Simulation summary

Pd$_2$GeAs in Pmc2$_1$ was studied in r2SCAN meta-GGA, where its Re(ε) at 633 nm equals -4.4 and its imaginary permittivity ε″ at 633 nm equals 18.